First-principles data

r2SCAN gives the V_Al^0 defect in Ca3ZnAl3Sn2 (P31m, trigonal) (27-atom cell) a mean density of states in a window of roughly ±0.4 eV centred on EF of 0.276 states/eV per atom.
MS1 gives YbPt3 (Pm-3m, cubic) a mean density of states in a window of roughly ±0.4 eV centred on EF of 0.731 states/eV per atom.
HSE12s gives Co substituting for Ti (6-fold site) in TiO (P-62m) (1 in 18) (remark: doubtful: the cell isn't fully relaxed) a mean density of states in a window of roughly ±0.4 eV centred on EF of 0.113 states/eV per atom, a spin polarization near the Fermi level of 10.43 %, a net spin magnetisation per cell of 3.008 Bohr magnetons and a highest spin magnetic moment among all atomic sites of 1.961 Bohr magnetons.
HSE06 gives a neutral Y vacancy in YZnIn6 (P4/mmm) (32-atom cell) a mean density of states in a window of roughly ±0.4 eV centred on EF of 0.410 states/eV per atom.
PBEsol gives a neutral C vacancy (next to 4 Nb and 2 Ta) in TiNb4TaC6 (P1) (36-atom cell) a mean density of states in a window of roughly ±0.4 eV centred on EF of 0.337 states/eV per atom.
r2SCAN gives the Ta_W defect in TiW2NbSe8 (P-6m2, hexagonal) (1 in 8) (remark: doubtful: the cells may differ in a second way, such as a distortion that only some of them made, so their differences needn't come from the stated change) a mean density of states in a window of roughly ±0.4 eV centred on EF of 0.386 states/eV per atom.
LAK gives PtPd2Ag3 (P-3m1, trigonal) a mean density of states in a window of roughly ±0.4 eV centred on EF of 0.582 states/eV per atom.
TM gives a neutral Pd vacancy (site 1 of 5) in Pd12Sn3Bi (P4/mmm) (32-atom cell) a mean density of states in a window of roughly ±0.4 eV centred on EF of 0.339 states/eV per atom.